Calculated properties

compound & space group & system & theory & remark & result \\
\hline
ZrSi2O6 & C2/c, #15 & Al(Zr) & r2SCAN with HSE06 band edges & - & zero-phonon energy for electron capture at a centre of charge 0 5.26 eV; reorganization energy for electron capture by the q = 0 defect 1.49 eV; average phonon energy ⟨ħω⟩ for electron trapping at a defect of charge 0 83 meV; lower bound on the HR factor for electron capture at charge 0 17.9; classical electron capture barrier for charge state 0 2.38 eV; PL band maximum ħω_max for radiative capture of a CBM electron in charge state 0 3.77 eV \\
Mg6Se5S & C2/m, #12 & Br(Se), Wyckoff position 4g (0, 0.33, 0), chemical potential limit giving the lowest defect formation energy & r2SCAN with HSE06 band edges & further charges may be stable & defect formation energy at mid-gap -0.59 eV \\
Ba3InSe4Br & I4/mcm, #140 & vanadium-for-indium substitution, at the allowed chemical potentials that minimize its formation energy & r2SCAN+rVV10 with HSE06 band edges & - & defect formation energy ΔH_D,q (q = -4, E_F = E_V) 12.55 eV \\
Sr(AsF6)F(001) surface & P-1, #2 & F termination above F & r2SCAN meta-GGA & - & theoretical surface band gap 5.50 eV \\
GdCoSi3(100) surface & I4mm, #107 & GdCoSi3 termination above GdCoSi3 & r2SCAN meta-GGA & - & Gd surface-atom displacement along the outward normal, referenced to the slab center -0.13 Å; Co surface-atom displacement along the outward normal, referenced to the slab center -0.10 Å \\
Y2Rh2CuSi3 & Amm2 & (100) surface, ending in YRhSi2 over YRhCuSi & r2SCAN meta-GGA & - & vacuum work function 4.22 eV \\
AgBO2 & Cc & Si on B's site & DD-RSH-CAM & - & donor level (+1/0) above E_v 1.99 eV; donor level (+1/0) below E_c 2.57 eV; acceptor level (0/−1) above E_v 2.32 eV; acceptor level (0/−1) below E_c 2.25 eV \\
Zn4P6N12Se(110) surface & I-43m, #217 & a half-occupied layer of P termination above 2 N & r2SCAN meta-GGA & - & γ_surf 2.92 J m-2 \\